First-principles data

Formula & System & Functional & Remark & Result \\
\hline
hydrogenated amorphous silicon nitride (SiN:H) with 20% H (modelled as Si44N62H26) & reaction Si-N + NH3 → Si-NH2 + H-N of one molecule with one Si-N bond, at one 1.78 Å bond picked for a low transition state, with the attacked Si bonded to 1 H and 3 N, and the leaving N to 3 Si at angles of 107° and 120° to the bond & rev-vdW-DF2 on r2SCAN+rVV10 geometries & not checked against measurements; the glass is a bond-switching model & energy of the pre-reaction complex relative to the gas-phase molecule and the bare glass 0.27 eV \\
decomposition of adsorbed Al(N(CH3)2)(CH3)2 to adsorbed Al(CH3)2 and N(CH3)2 on aluminum-terminated Al3Ti(110) & - & harmonic transition-state theory on r2SCAN+rVV10//rev-vdW-DF2 & the same calculation in rev-vdW-DF2 missed its lab check on barriers; only an estimate, as no saddle converged; further bonds break past the saddle & log10 of the forward rate constant in s⁻¹ at 200 °C 5.8; log10 of the forward rate constant in s⁻¹ at 300 °C 7.2; log10 of the forward rate constant in s⁻¹ at 400 °C 8.1; log₁₀(k_−1/s⁻¹), reverse step, per site with θ = 1 for each reacting adsorbate, T = 300 °C 6.8; log10 of the probability of reaction per surface impingement from the gas at 300 °C 0.0 \\